formula; symmetry; case; measured; functional; remark; surface formation energy [J/m2]
ilmenite CdSnO3(11-20); -; 8.2-Å-thick slab; -; MACE-MPA-0+D3(BJ) (machine-learned potential); -; 1.4
SnMgO2(010); P21/m; 7.0-Å-thick slab; -; r2SCAN meta-GGA; doubtful: it includes the strain energy of another functional's geometry; 0.9
CdZnSb3I(010); Cc; 5.0-Å-thick slab; -; DFT (PBE); doubtful: it includes the strain energy of another functional's geometry; 0.3
KSn2AsBr2(11-20); P-6m2; 6.3-Å-thick slab; -; r2SCAN meta-GGA; -; 0.3
GaAlP2; P3m1; (11-20) surface, 3.8 Å film; -; DFT-LDA; doubtful: it includes the strain energy of another functional's geometry; 0.8
Ti2SiGe3(100); C2; 6.5-Å-thick slab; -; MACE-MPA-0 (machine-learned potential); -; 1.4
NbMoN2(11-20); P-6m2; 4.3-Å-thick slab; -; DFT (PBE); doubtful: it includes the strain energy of another functional's geometry; 2.3
4H-Ag; P63/mmc; (0001) surface, 7.2 Å film; Ag (Fm-3m): mean surface energy 1.14 J/m² (crystal-vapor); MEAM (force field); -; 0.8